Simulation summary

| Crystal | Space group | System | Method | Result | measured |
|---|---|---|---|---|---|
| tetragonal Cd₂ZnSeTe₂ (100) | #119 | thickness t = 8.8 Å | optB88-vdW | electron affinity (EA) 4.17 eV | - |
| FeSi2 | P4/mmm | (001) surface, 5.1 Å film | HSE | calculated band gap Eg 0.00 eV | bulk FeSi2 (β, Cmce): band gap = 0.86 eV (quasidirect) |
| MgScAu₂ | - | slab model of the (110) surface, thickness ≈ 9 Å, Cu substituted for the outermost Au | GGA-PBEsol | vacuum work function 3.54 eV | - |
| monoclinic Sc₄BBrCl₄ | #12 | - | PET-OMAD-S (machine-learned potential) | bulk elastic modulus 32 GPa | - |